DFT results

water-induced Si–Si bond scission in the Si(OH)3-SiH3 cluster model of silicon in aqueous solution, neat H₂O, 3 added explicit H₂O, associative route other than the lowest-lying one located by DLPNO-CCSD(T)/CBS//B3LYP-D4 plus ωB97M-V/SMD solvation (remark: this method missed its lab check) -> effective activation Gibbs energy at 25 °C (maximum rise above the lowest preceding minimum, reactants included) 117.1 kJ mol⁻¹
CH3CH(CH2)CH3 adsorbed on an aluminum-terminated γ-TiAl(110) slab by r²SCAN+rVV10//rev-vdW-DF2 (remark: the same calculation in rev-vdW-DF2 missed its lab check; the slab's lower magnetic state isn't used) -> formation energy relative to CH4(g) and H2(g) 2.71 eV
CO2 adsorbed on chlorinated monoclinic HfO2(-111), with 2.3 terminal Cl and 6.9 bridging Cl per nm², coverage 0.76 per nm², intact by HSE06-D3//r²SCAN+rVV10 (remark: not checked against measurements) -> binding energy to the surface (negative if bound) -0.24 eV
a regular Si-O bond near the interface of SiO2 on Si0.75Ge0.25(001) strained to Si, 0.8 Å into the amorphous SiO2 from interface 1, total charge 0, reaction: Si-O + H2 → Si-H + H-O by HISS + transition-state theory with a kT/h prefactor (remark: one path at one site in one model; not checked against measurements) -> log10(kf/s⁻¹) with zero-point energy correction at 125 °C -28.6, log10(kf/s⁻¹) with zero-point energy correction at 400 °C -11.4, log10 kr (s⁻¹, ZPE-corrected, T = 125 °C) 4.3, log10 kr (s⁻¹, ZPE-corrected, T = 400 °C) 8.0
Pt (Fm-3m), glide on (111) with slip vector 1/6[11-2] by LDA on r²SCAN geometries (remark: not checked against measurements) -> unstable stacking-fault energy, relaxed only along the normal 345 mJ/m², generalized stacking fault energy (GSFE) at the end of the slip path, relaxed only normal to the fault plane 336 mJ/m²
amorphous Al2SiO5, one H2O molecule, at one cell's bottleneck, in a ring of 3 Al, 4 Si and 7 O atoms, centred 1.45 Å from the nearest atom of the undisturbed glass, closest contact H to O 1.71 Å, at the transition state by r²SCAN+rVV10 (remark: a learned potential made the glass; for the intact gas, which may also react with the glass) -> total Bader charge of the molecule -0.03 e, r_max (longest bond in the molecule) 0.986 Å, maximum atomic displacement of the glass 0.94 Å, glass strain energy 1.67 eV
[Mn(C2H8N2)(H2O)4]²⁺ dissolved in water, octahedral, sextet, ligand bound by 2 amine N; ligand, in any protonation state: ethylenediamine by ωB97M-V/SMD//B3LYP-D4 with no outer waters -> highest occupied molecular orbital (HOMO) energy -8.890 eV, LUMO energy (may be a diffuse state) 0.456 eV, solvation energy ΔE_solv in implicit solvent -824.2 kJ mol⁻¹, dipole moment relative to the centre of mass 2.41 D
monoclinic ZrO2 (P21/c), F on O's site, threefold O site, charge +1, no free-carrier scattering, 1e20 defects/cm³ by HSE06 (partly with r²SCAN force constants) + T-matrix and Boltzmann transport (remark: the same calculation in r2SCAN missed its lab check on dopants that give free carriers; the host's anharmonic force constants fit less well than usual) -> mean rate of pure mass-difference scattering of phonons by defects at 1.5 THz 0.00055 ns⁻¹, mean rate of pure mass-difference scattering of phonons by defects at 2 THz 0.0018 ns⁻¹, mean rate of pure mass-difference scattering of phonons by defects at 3 THz 0.011 ns⁻¹, mean rate of pure mass-difference scattering of phonons by defects at 4 THz 0.12 ns⁻¹, mean rate of pure mass-difference scattering of phonons by defects at 6 THz 1.5 ns⁻¹, mean rate of pure mass-difference scattering of phonons by defects at 8 THz 4.1 ns⁻¹
SiMe3Cl adsorbed on amorphous SiO2 with 2.1 OSiMe3 and 2.1 OH per nm², non-dissociative adsorption, θ = 0.69 nm⁻² by HSE06-D3//r²SCAN+rVV10 (remark: not checked against measurements; one small patch, and a learned potential made the glass) -> binding energy to the surface (negative if bound) -0.60 eV
clean (0001) facet of Ru, reaction Ru(tmm)(CO)3 → Ru(tmm)(CO)2* + CO* (Ru(tmm)(CO)3 = tricarbonyl(trimethylenemethane)ruthenium) at a full inhibitor layer of methanethiol (bound by MeSH → CH3S* + ½ H2; 6.3 per nm²), less one molecule per cell,, surface cell area 1.57 nm² by r²SCAN+rVV10 (remark: the inhibitors move aside, over an unknown barrier) -> transition-state Bader charge of the reacting C atom 0.65 e
gas-phase dissociative electron attachment e⁻ + WO(OMe)2 → WO(OMe)⁻ + OCH3 by PBE0-D3(BJ)//ωB97X-D3(BJ) (remark: not checked against measurements; a ground state's spin is unsure) -> Eth (thermochemical, 0 K) 3.41 eV
Cu (Fm-3m), randomly placed interstitial C atoms, 12.0 per 100 lattice sites by GGA-PBEsol -> density of states at the Fermi level 0.32 states/(eV atom)